Computed values

| Crystal | Space group | Method | Heat of formation [eV atom⁻¹] |
|---|---|---|---|
| cubic RbPbBr3 | Pm-3m | SevenNet-l3i5 (machine-learned potential) | -1.34 |